Li5Fe4Si6O20 [P1]
functional: r2SCAN+U
D_calc: 2.97 g/cm^3
decomposition energy (negative if stable): 58 meV/atom

ZrSn [Fm-3m]
functional: r2SCAN+rVV10
D_calc: 7.07 g/cm^3
E_coh per atom: 5.18 eV per atom
DOS at E_F: 0.239 per eV per atom